When Ti on Si's site next to interstitial H in beta-Si3N4 (P63/m) (charge -1, Cs symmetry) is calculated with PBEsol at r²SCAN's lattice, the hydrogen–titanium bond distance in the defect center is 1.741 Å. When the isolated neutral Cl–I diatomic system (pair energy minus the sum of the isolated-atom energies, lowest state found) is calculated with scalar-relativistic r²SCAN (remark: not checked against measurements), the interatomic potential energy U(r) at r = 1.2 Å is 75.37 eV, the interatomic potential energy U(r) at r = 1.3 Å is 49.65 eV, the interatomic potential energy U(r) at r = 1.4 Å is 31.80 eV, the interatomic potential energy U(r) at r = 1.5 Å is 19.65 eV, the interatomic potential energy U(r) at r = 1.6 Å is 11.49 eV and the interatomic potential energy U(r) at r = 1.8 Å is 2.556 eV. When cubic C (Fd-3m) (under (110)[001] shear, all other stress components relaxed) is calculated with RPBE, the true shear stress at a shear strain of 18.6% is 81.3 GPa, the true shear stress at a shear strain of 19.2% is 81.7 GPa, the true shear stress at a shear strain of 19.8% is 80.6 GPa and the true shear stress at a shear strain of 20.1% is 79.8 GPa. When CO2(a) → CO(a) + O(a) on the Mo(110) surface with a preadsorbed oxygen density of 10.7 atoms/nm² (1.12 nm² of surface per periodic cell) is calculated with RPBE//rev-vdW-DF2 (remark: the layer has a lower arrangement that the search missed), the reverse barrier referenced to the products adsorbed separately is 2.15 eV and the ΔETS relative to the clean surface (gas-phase reference for both) is 1.08 eV. We ran r²SCAN-D4//ωB97X-D3(BJ) on the dissociation of RhCl2Br into RhCl2 and Br in the gas phase (remark: not checked against measurements; a ground state's spin is unsure) and found that its dissociation energy at 0 K is 1.90 eV. When an isolated pair of neutral Sn atoms (lowest electronic state found, head-on collision, by centre-of-mass energy) is calculated with scalar-relativistic Hartree-Fock (remark: not checked against measurements), the minimum interatomic separation R_min in a collision at 1000 eV is 0.731 Å and the minimum interatomic separation R_min in a collision at 3000 eV is 0.528 Å. When an O atom (bonded to 3 In and 1 Zn at 2.12 to 2.21 Å) in amorphous In-Ga-Zn oxide (In:Ga:Zn = 1:1:2) (defect-free, quenched sample 6) is calculated with LAK on r²SCAN geometries (remark: such values missed their lab check; a learned potential made the glass), the C_Q(¹⁷O) is 2.48 MHz. We ran ωB97X-D3(BJ) on the gas-phase ligand exchange via proton transfer IrF6 + (CH3)3CNH2 → Ir((CH3)3CNH)F5 + HF (remark: spin-contaminated) and found that its 298 K reaction entropy at 1 bar is -8.9 J/(mol K) and its ΔZPE_rxn is -11.4 kJ/mol. When a substitutional Ge dopant in cubic Cu (Fm-3m) is calculated with RPBE (remark: the same calculation in PBEsol missed its lab check), the principal value of the isotropic elastic dipole tensor, P (positive = expansive) is 2.9 eV. We ran ωB97M(2)//PBE0-D3(BJ) on the gas-phase reaction Si(tBu)(NMe2)3 → SiH(NMe2)3 + Me2C=CH2 (remark: not checked against measurements) and found that its heat of reaction at 298 K (ΔH, negative if exothermic) is 91.5 kJ/mol. When a freestanding (111)-oriented film of R3-phase HfO2 (5 cation layers thick) (indexed with a = 5.1 Å, b = 5.1 Å, c = 5.1 Å, 1 × (adsorbed F⁻ on the P+ face, F_O on the P− face) per 44 Å² cell) is calculated with one-shot HSE06 on r²SCAN+rVV10 orbitals and geometries (remark: this method missed its lab check; it may have no barrier to the lower form; only metastable; the k-mesh can miss a band edge), the bulk-referenced ionization potential of the positively polarized surface is 8.70 eV and the ionization energy from the bulk VBM at the negative polar surface is 8.15 eV. When an O atom (bonded to 1 In and 2 Ga; 2.87 Å from the defect) at an O vacancy (charge +2; the missing O was bonded to 3 Ga; nearest metals Ga at 1.7 Å, Ga at 2.1 Å, Ga at 2.2 Å, Ga at 2.4 Å and Ga at 3.2 Å) in amorphous indium-gallium oxide (1:5 In:Ga) is calculated with LAK on r²SCAN geometries (remark: such values missed their lab check; a learned potential made the glass), the C_Q(¹⁷O) is 5.28 MHz. We ran transition-state theory on rev-vdW-DF2//r²SCAN+rVV10 (no better than guessing on published processes) on the initial uptake of MoCl5 after the inhibitor butanal (100 Pa; a layer with a one-molecule gap in each cell wherever it stays) on bare Mo(110) versus amorphous Si3N4 with 4.3 NH2 and 4.3 NH per nm² (precursor at 10 Pa) (remark: this method missed its lab check on sticking probabilities; first steps on ideal surfaces, not a film's selectivity; one patch of a glass that a learned potential made; the limits are for a further step that takes 1 s or no time; the slab has a lower form; this approach missed its lab check on selectivity; uptake on Mo(110) is rough; uptake on Si3N4 may be too high) and found that its minimum log10 ratio of the uptake rate on Mo(110) to that on Si3N4 at 250 °C is -5.7, its minimum log10 ratio of the uptake rate on Mo(110) to that on Si3N4 at 400 °C is -4.9, its minimum log10 ratio of the uptake rate on Mo(110) to that on Si3N4 at 550 °C is -6.1, its upper bound on log10 of the uptake-rate ratio, Mo(110) to Si3N4, at 250 °C is 0.0, its upper bound on log10 of the uptake-rate ratio, Mo(110) to Si3N4, at 400 °C is 0.5 and its upper bound on log10 of the uptake-rate ratio, Mo(110) to Si3N4, at 550 °C is 1.2. When the isolated neutral N–W diatomic system (CM-frame energies, classical scattering off the repulsive wall of the lowest electronic state found) is calculated with scalar-relativistic MP2 (remark: not checked against measurements), the diffusion cross section at 100 eV is 2.62 Å². When 3C-SiC (F-43m) containing 1.8×10²¹ cm⁻³ of substitutional Ge_Si (3.7% of the Si sublattice) (non-SOC calculation, ordered array of neutral impurities, host at its undoped r2SCAN lattice constants) is calculated with TASK on r²SCAN geometries (remark: not checked against measurements), the number of mobile carriers per dopant in the bands of the host is 0.00. We ran binary-encounter-Bethe (BEB) theory on Hartree-Fock orbitals with an ωB97M-V threshold on gaseous AlCl3(SMe2) (name: trichloro(dimethyl sulfide)aluminium) (remark: not checked against measurements) and found that its total ionisation cross section σ_ion for 12 eV electrons is 0.204 Å², its total ionisation cross section σ_ion for 15 eV electrons is 2.35 Å², its total ionisation cross section σ_ion for 20 eV electrons is 7.17 Å², its total ionisation cross section σ_ion for 30 eV electrons is 13.9 Å², its total ionisation cross section σ_ion for 50 eV electrons is 19.4 Å² and its total ionisation cross section σ_ion for 70 eV electrons is 20.3 Å².